SiClF2 adspecies on the Si termination of Mo5Si3(110) was studied in r2SCAN+rVV10//rev-vdW-DF2 (remark: the same calculation in rev-vdW-DF2 missed its lab check), where its formation energy (against HF(g), SiH4(g), HCl(g) and H2(g)) equals -4.51 eV.
Within a collision-limit estimate on r2SCAN-D4//PBE0-D3(BJ), the gas-phase reaction IrCp(chd) → IrCp + chd (chd: 1,3-cyclohexadiene) (remark: not checked against measurements) is found to have a log10 of an upper bound on the high-pressure rate constant in s⁻¹ (200 °C) of -29.5, a log10 of an upper bound on the high-pressure rate constant in s⁻¹ (300 °C) of -20.7 and a log10 of an upper bound on the high-pressure rate constant in s⁻¹ (400 °C) of -14.6.
wurtzite GaN with Mg on 4.17% of the cation sites and Hf on 4.17% of the cation sites (stress-free, one quasi-random Ga44Mg2Hf2N48 cell, single domain) was studied in DFT-HSE06 (remark: not checked against measurements), where its elastic constant C11 equals 346 GPa, its elastic constant C12 equals 133 GPa, its elastic constant C13 equals 102 GPa, its elastic constant C33 equals 363 GPa and its elastic constant C44 equals 94 GPa.
Ge-Ge oxidation in GeH(GeH3)(SiH3)-GeH3 (SiGe model cluster) by H2O2(aq) (3 further explicit waters, etchant at 1 mol/L, one-step oxidation) was studied in ωB97M-V/C-PCM//B3LYP-D4 (remark: this method missed its lab check; B3LYP-D4 and ωB97M-V disagree, so the saddle may be misplaced; probably too high, as this functional overestimates saddles with a long O-O bond; ωB97M-V's barriers for Ge and SiGe are far above those from measured etch rates), where its Gibbs energy barrier at 25 °C (largest rise from the reactants or any minimum reached first) equals 185.8 kJ/mol and its log10 of the Eyring rate per bond in s⁻¹ (25 °C, 1 mol/L of etchant) equals -19.8.
Within DFT-r2SCAN, an O atom (bonded to 1 In and 2 Ga; 3.16 Å from the defect) at an O vacancy holding one H (charge -1; as H on metal; the missing O was bonded to 3 In and 1 Ga; nearest metals In at 2.1 Å, In at 2.3 Å, Ga at 2.4 Å, In at 2.6 Å and Ga at 3.7 Å) in amorphous InGaZnO4 (remark: such values missed their lab check; a learned potential made the glass; metals trap two of the electrons, and in HSE06 such forms are almost never as stable as charge +1) is found to have a quadrupole coupling C_Q of ¹⁷O of 5.53 MHz and a field-gradient asymmetry η of 0.56.
Within LC-ωPBE-D3(BJ)/SMD//B3LYP-D4, the breaking of the Al-O bond in a cluster model of Al2O3, Al(OH)2(H2O)-OAl(OH)2(H2O), on reaction with H3PO4 in the aqueous phase (3 further explicit waters, etchant at 1 mol/L, a path on which the metal first binds the new group) (remark: this method missed its lab check; the change with temperature is unreliable; the metal has fewer neighbors than in many solids, so may react far more easily than its film; the metal may hold too few waters; ωB97M-V's barriers on metals are below measured ones; forms with a further bridge, which can be much lower, were left out) is found to have a log10 of the Eyring rate per bond in s⁻¹ (80 °C, 1 mol/L of etchant) of 5.3 and a log10 of the Eyring rate per bond in s⁻¹ (160 °C, 1 mol/L of etchant) of 6.7.
Within r2SCAN+rVV10, the reaction Ta-O + NH3 → Ta-NH2 + H-O of one molecule with one Ta-O bond in a-Ta2O5 (at one 2.07 Å bond picked as typical, with the attacked Ta bonded to 6 O, and the leaving O to 3 Ta at angles of 106° and 106° to the bond) (remark: not checked against measurements; a learned potential made the glass; other bonds change too; the search is unsure in glasses with a metal) is found to have an energy of the molecule beside the bond before it reacts (relative to the free gas and the empty glass) of 0.37 eV.
The etch step (*O)3SiCl + HF(g) → (*O)3SiF + HCl(g) (HF replacing Cl) on α-cristobalite SiO2 cut along the (101) plane and hydroxylated to 4.9 Q³ Si–OH groups per nm² (1.63 nm² cell) was studied in HSE06-D3(BJ)//r2SCAN+rVV10 with a ωB97M-V cluster correction (remark: not checked against measurements), where its adsorption energy before reaction (negative if bound) equals -0.68 eV, its reaction energy (from the separated reactants to the separated products) equals -0.49 eV, its reaction energy (from the separated reactants to the adsorbed products, before desorption) equals -0.81 eV and its desorption energy of the gaseous product equals 0.32 eV.
Within r2SCAN+rVV10, Ti-substituted Pca2₁ Hf0.5Zr0.5O2, 6.25% of cation sites ((001) film at +3% biaxial strain, one quasi-random Hf15Zr15Ti2O64 cell, lowest unconstrained path found for polarization reversal in 32 formula units) is found to have a volume per cation site (at the transition state) of 34.82 Å³ and a calculated band gap (at the transition state) of 3.51 eV.
Within HSE06//r2SCAN+rVV10, initially bare β-Si3N4(10-10), after replacing 4.5 N per nm² by 3 F each (1.32 nm² cell) (remark: a rebuilt layer, which a real surface needn't reach) is found to have a shift of the vacuum level from the unmodified surface (against the potential deep in the slab) of 0.84 eV.
Within r2SCAN+SOC + Boltzmann transport, tetragonal tungsten disilicide (remark: the same calculation in r2SCAN missed its lab check) is found to have a phonon-limited resistivity at 373 K (along a) of 17.4 μΩ cm, a phonon-limited resistivity at 373 K (along c) of 11.6 μΩ cm and a phonon-limited resistivity at 373 K (averaged over directions) of 14.9 μΩ cm.
Within r2SCAN with semicore states, an O atom (bonded to 4 Zn at 1.93 to 2.39 Å) in amorphous In-Zn oxide (In:Zn = 1:3) (defect-free, quenched sample 2) (remark: such values missed their lab check; a learned potential made the glass) is found to have a quadrupole coupling C_Q of ¹⁷O of -1.28 MHz.
Within LC-ωPBE-D3(BJ)/SMD//B3LYP-D4, the aqueous cleavage of the Si-Cl bond of Si(OSiH3)2(OH)-Cl (a cluster model of SiO2 with leftover Cl) by water (helped by HF) (3 further explicit waters, etchant at 1 mol/L, associative path) (remark: this method missed its lab check; the change with temperature is unreliable) is found to have a log10 of the Eyring rate per bond in s⁻¹ (80 °C, 1 mol/L of etchant) of 3.5.
Cu4Zr3Si2 (space group No. 189) (r2SCAN structure) was studied in DFT-r2SCAN, where its ballistic conductance per area (across the (0001) plane) equals 0.237 ×10¹⁵ S/m², its ballistic conductance per area (across the (10-10) plane) equals 0.232 ×10¹⁵ S/m², its ballistic conductance per area (across the (11-20) plane) equals 0.228 ×10¹⁵ S/m² and its ballistic conductance per area (across the (10-11) plane) equals 0.248 ×10¹⁵ S/m².
a free-standing (101) film of 8 cation layers cut from polar orthorhombic (Pca21) Hf0.5Zr0.5O2 (polar axis c, Hf and Zr in alternate planes, with 1 × (O replaced by NH) on each face per 37 Å² cell) was studied in PBEsol on r2SCAN+rVV10 geometries (remark: not checked against measurements; includes the effect of the field from its faces' net charge), where its excess energy per surface area (mean of both faces, relative to the crystal and free NH3 and H2O at 0 K) equals 2.206 J/m², its energy relative to the bulk monoclinic (P21/c) phase and free NH3 and H2O at 0 K equals 688.5 meV per cation and its energy change from the bare film (per O replaced by NH, taking up NH3 and giving off H2O, negative if favorable) equals 0.859 eV.
The reaction H2S(g) → SH* + H* (dissociative adsorption) at two neighbouring rebonded atoms at a step's foot (bare Si and bare Si) on otherwise H-covered Si(001)-2×1 with rebonded SB steps (4.73 nm² cell) was studied in r2SCAN+rVV10, where its zero-point correction to the adsorption energy before reaction equals 0.08 eV and its zero-point correction to the reaction energy (from the separated reactants to the product) equals 0.07 eV.